Simulation summary

rev-vdW-DF2 predicts that an ordered monolayer of the alcohol C12H26O (R-OH → RO* + H*, R = dodecyl, H* on a surface anion) on bare tetragonal SrTiO3(001), TiO2-ended (1-molecule cell, 3.3 molecules/nm²) (remark: this kind of calculation missed its lab check) has a monolayer thickness (from the uncoated surface's top atom to the molecules', not counting H) of 10.5 Å.